At the ωB97X-D3(BJ) level, gaseous Y(allyl)3⁻ (doublet, anion of: tris(allyl)yttrium) shows a Hirshfeld charge on Y of 0.44 e, a least positive Hirshfeld charge on one allyl ligand of -0.53 e, a most positive Hirshfeld charge on one allyl ligand of -0.43 e, a Hirshfeld spin on Y of 0.40, a lowest Hirshfeld spin population on one allyl ligand of 0.10 and a highest Hirshfeld spin population on one allyl ligand of 0.29.